Relaxed structures from a DFT study of Ag at the Σ9 (221)[1-10] symmetric tilt grain boundary in fcc Rh

They can include metastable forms and reference structures, such as a clean host or a free molecule. Learned potentials proposed many of the starting structures, and made any amorphous part.

A slab (Rh152, net moment 7 μB), relaxed in r2SCAN with the first 24 atoms held:
152
Lattice="5.3749 8.0623 0 -5.3749 8.0623 0 0 0 36.47" pbc="T T F"
Rh -0.674 2.498 16.539
Rh -3.361 10.56 16.539
Rh -0.673 10.56 16.539
Rh 2.014 10.56 16.539
Rh -4.705 8.234 17.149
Rh -2.017 8.234 17.149
Rh 0.67 8.234 17.149
Rh 3.358 8.234 17.149
Rh -3.361 6.07 17.683
Rh -0.674 6.07 17.683
Rh 2.014 6.069 17.683
Rh -0.673 14.132 17.683
Rh 0.67 2.067 18.78
Rh -2.017 10.13 18.78
Rh 0.67 10.13 18.78
Rh 3.358 10.13 18.78
Rh -0.674 4.225 19.342
Rh 2.014 4.225 19.342
Rh -0.673 12.287 19.342
Rh 2.014 12.287 19.342
Rh -2.017 6.571 19.915
Rh 0.67 6.571 19.915
Rh 3.358 6.571 19.915
Rh 0.67 14.633 19.915
Rh -3.365 5.971 6.5
Rh -0.677 5.971 6.5
Rh 2.01 5.971 6.5
Rh -0.677 14.033 6.5
Rh -2.021 3.79 7.076
Rh 0.666 3.79 7.076
Rh -2.021 11.852 7.076
Rh 0.666 11.852 7.076
Rh -0.677 1.584 7.682
Rh -3.365 9.647 7.682
Rh -0.677 9.646 7.682
Rh 2.01 9.646 7.682
Rh -4.706 7.411 8.237
Rh -2.019 7.411 8.237
Rh 0.669 7.411 8.237
Rh 3.356 7.411 8.237
Rh -3.36 5.15 8.934
Rh -0.673 5.15 8.934
Rh 2.014 5.15 8.934
Rh -0.673 13.212 8.934
Rh 0.671 2.882 9.569
Rh -2.016 10.944 9.569
Rh 0.671 10.944 9.569
Rh 3.359 10.944 9.569
Rh -3.36 8.699 10.166
Rh -0.673 8.699 10.166
Rh 2.015 8.699 10.166
Rh 4.702 8.699 10.166
Rh -2.017 6.474 10.823
Rh 0.67 6.474 10.823
Rh 3.357 6.474 10.823
Rh 0.67 14.536 10.823
Rh -0.675 4.231 11.431
Rh 2.013 4.231 11.431
Rh -0.675 12.294 11.431
Rh 2.013 12.294 11.431
Rh 0.669 2.007 12.081
Rh -2.018 10.069 12.081
Rh 0.669 10.069 12.081
Rh 3.357 10.069 12.081
Rh -3.361 7.854 12.704
Rh -0.674 7.854 12.704
Rh 2.014 7.854 12.704
Rh 4.701 7.854 12.704
Rh -2.018 5.595 13.331
Rh 0.67 5.595 13.331
Rh 3.357 5.595 13.331
Rh 0.67 13.658 13.331
Rh -0.675 3.347 13.989
Rh 2.012 3.348 13.989
Rh -0.675 11.41 13.989
Rh 2.012 11.41 13.989
Rh 0.669 1.122 14.62
Rh -2.019 9.184 14.62
Rh 0.669 9.184 14.62
Rh 3.356 9.184 14.62
Rh -3.362 6.948 15.224
Rh -0.675 6.948 15.224
Rh 2.013 6.948 15.224
Rh -0.675 15.01 15.224
Rh -2.019 4.691 15.861
Rh 0.669 4.691 15.861
Rh -2.019 12.753 15.861
Rh 0.669 12.753 15.861
Rh -3.362 8.754 20.608
Rh -0.675 8.754 20.608
Rh 2.013 8.754 20.608
Rh 4.7 8.754 20.608
Rh 0.669 2.944 21.251
Rh -2.019 11.006 21.251
Rh 0.669 11.006 21.251
Rh 3.356 11.006 21.251
Rh -3.362 5.188 21.848
Rh -0.675 5.188 21.848
Rh 2.013 5.188 21.848
Rh -0.675 13.25 21.848
Rh -4.706 7.41 22.479
Rh -2.019 7.41 22.479
Rh 0.669 7.41 22.479
Rh 3.356 7.41 22.479
Rh -0.674 1.592 23.141
Rh -3.361 9.654 23.141
Rh -0.674 9.654 23.141
Rh 2.014 9.654 23.141
Rh -2.017 3.854 23.765
Rh 0.67 3.854 23.765
Rh -2.017 11.916 23.765
Rh 0.67 11.916 23.765
Rh -3.362 6.069 24.386
Rh -0.675 6.069 24.386
Rh 2.013 6.069 24.387
Rh -0.675 14.131 24.387
Rh -4.706 8.292 25.039
Rh -2.019 8.292 25.039
Rh 0.669 8.292 25.039
Rh 3.356 8.291 25.039
Rh -0.674 2.474 25.646
Rh -3.361 10.536 25.646
Rh -0.674 10.536 25.646
Rh 2.014 10.536 25.646
Rh -2.016 4.7 26.302
Rh 0.671 4.699 26.302
Rh -2.017 12.762 26.302
Rh 0.671 12.762 26.302
Rh -3.36 6.943 26.902
Rh -0.672 6.943 26.902
Rh 2.015 6.943 26.902
Rh -0.673 15.005 26.902
Rh 0.67 1.149 27.536
Rh -2.017 9.212 27.536
Rh 0.671 9.212 27.536
Rh 3.358 9.212 27.535
Rh -0.675 3.411 28.231
Rh 2.013 3.41 28.233
Rh -0.675 11.473 28.233
Rh 2.012 11.473 28.232
Rh -2.021 5.646 28.787
Rh 0.667 5.645 28.787
Rh 3.354 5.645 28.788
Rh 0.666 13.708 28.788
Rh -3.364 7.853 29.395
Rh -0.677 7.853 29.395
Rh 2.01 7.852 29.394
Rh 4.698 7.852 29.394
Rh 0.666 1.971 29.969
Rh -2.021 10.034 29.971
Rh 0.667 10.034 29.969
Rh 3.354 10.033 29.968
